DFT results

According to harmonic transition-state theory on optB88-vdW//rev-vdW-DF2, the reaction CoO(EtCp)* → CoO* + (EtCp)* on Co(0001) (remark: the same calculation in rev-vdW-DF2 missed its lab check on barriers; the saddle has no imaginary mode on a rigid slab; the barrier may be far too high, as the path may not begin at the reactant's lowest pose) has a decadic logarithm of the forward rate coefficient in s⁻¹ at 200 °C of 2.5, a decadic logarithm of the forward rate coefficient in s⁻¹ at 300 °C of 4.2, a decadic logarithm of the forward rate coefficient in s⁻¹ at 400 °C of 5.5 and a log10(k<sub>rev</sub>/s⁻¹) at 300 °C, per site at unit coverages of 8.9.

At the DFT-HSE06 level, an O vacancy with 2 N in place of 2 O beside it near the interface of orthorhombic HfO2(100) on amorphous SiO2 (located 0.3 Å inside the orthorhombic HfO<sub>2</sub> layer from interface 1) (remark: one site in one model; this method missed its lab check) shows an isotropic part of the 14N hyperfine tensor at the atom with the largest spin, charge state +3 of 41.6 MHz.